Calculations on splitting of chemisorbed CH3I into adsorbed CH3 and an iodine adatom on Al-terminated Al3Ti(110) with rev-vdW-DF2 (remark: not checked against measurements) yield a ΔE of reaction with adsorbates at infinite separation of -1.28 eV.